Simulation summary

baddeleyite-type HfO2, (Nb_Hf–N_O) defect complex, charge +1, spin 1/2, on the O site with 3 Hf at a mean 2.08 Å, about C1 symmetry, nucleus: Hf with 6 O at 2.02 to 2.25 Å and 1 N at 2.23 Å, 2.23 Å from the atom with the most spin; PBEsol on HSE06 geometries (remark: this charge is never the stable one); net spin on the atom (in its Voronoi cell): -0.005 electrons